{"formula": "SiIN(CH3)2(ads) → SiN(CH3)2(ads) + I(ads) on Si-terminated TaSi2(10-12)", "xc": "optB88-vdW//rev-vdW-DF2", "remark": "the same calculation in rev-vdW-DF2 missed its lab check", "activation energy (Ea) relative to the adsorbed reactant state [eV]": 0.50}
{"formula": "non-crystalline In–Ga–Zn oxide with [In]:[Ga]:[Zn] = 1:4:1", "case": "Ga atom (bonded to 4 O at 1.81 to 1.87 Å), no defects, quench #1", "xc": "r²SCAN", "remark": "such values missed their lab check; a learned potential made the glass", "⁷¹Ga QCC (C_Q) [MHz]": 18.7, "ηQ": 0.43}
{"formula": "one Fe atom on free-standing monolayer 1T-PtSe2 with one Se vacancy in the upper face", "xc": "rev-vdW-DF2 on r2SCAN+rVV10 geometries", "remark": "the same calculation in r2SCAN+rVV10 missed its lab check; an electronic state is unsure", "energy at the top of the pass-through barrier, relative to the atom far from the sheet [eV]": -2.62, "transition-state energy for passing through the sheet, relative to an adatom on the pristine sheet [eV]": -0.39}
{"formula": "organosilicate glass (SiCOH) with CH2 as a quarter of its bridges (modelled as Si32C16O48H32)", "case": "reaction Si-O + HCl → Si-Cl + H-O of one molecule with one Si-O bond, at one 1.62 Å bond picked as typical, with the attacked Si bonded to 4 O, and the leaving O to 2 Si at an angle of 144° to the bond, before the molecule comes", "xc": "r2SCAN+rVV10", "remark": "the glass is a bond-switching model", "Bader charge on Si at the site of attack [e]": 3.27, "Bader charge of the leaving oxygen [e]": -1.64}
{"formula": "amorphous MoO3, OH coverage 4.1 nm⁻² (native MoOx model)", "case": "(benzene)(1,3-cyclohexadiene)ruthenium adsorbed, at a gas pressure of 10 Pa, in a 1.46 nm² simulation cell", "xc": "transition-state theory on optB88-vdW//r2SCAN+rVV10", "remark": "not checked against measurements; one patch of a glass that a learned potential made", "common logarithm of the fraction of sites occupied by the intact molecule at equilibrium at 250 °C, disregarding reactions": 0.0}
{"formula": "reaction Rh(C2H4)(Cp)* → Rh(C2H4)* + (Cp)* on Rh(111)", "xc": "RPBE//rev-vdW-DF2", "remark": "DFT didn't follow the whole path", "activation energy (Ea) relative to the adsorbed reactant state [eV]": 0.04}
{"formula": "the gas-phase ligand exchange MoCl4 + Al(CH3)3 → Mo(CH3)Cl3 + Al(CH3)2Cl", "xc": "PBE0-D3(BJ)//ωB97X-D3(BJ)", "remark": "not checked against measurements", "enthalpy change of the reaction at 298 K [kJ/mol]": -61.5}
{"formula": "Sc in place of Al paired with Sc in place of Al at the 180° domain wall on (21-30) in wurtzite AlN", "case": "an IDB* with a kink every 2½ cells, whose step moves those kinks, charge 0, defect at (0.333, 0.667, 0) and (-0.667, -0.333, 0) of the non-polar parent's cell, one defect per 82 Å² of wall", "xc": "r2SCAN on r2SCAN+rVV10 geometries", "remark": "not checked against measurements", "largest overall uphill energy for the domain wall to get past the defect, easier of the two directions [eV]": 1.128, "largest overall uphill energy for the domain wall to get past the defect, harder of the two directions [eV]": 1.143, "intrinsic domain-wall motion barrier (no defect) for the same wall area [eV]": 1.027}